With PBE+U, we obtain for a free-standing 2D crystal of VSSe (remark: doubtful) an ionization energy of 6.4 eV.

With DFT-PBE, we obtain for Pb$_3$ZrTi$_2$O$_9$ in P4mm, tetragonal a lattice parameter a of 3.919 Å, a c lattice constant of 14.08 Å, a density of 7.317 g cm⁻³, a mean distance to the closest neighbouring atom of 2.034 Å, a shortest center-to-vertex distance in the O coordination polyhedron of 1.742 Å and a maximum first-shell O–neighbour separation r$_{max}$ of 2.074 Å.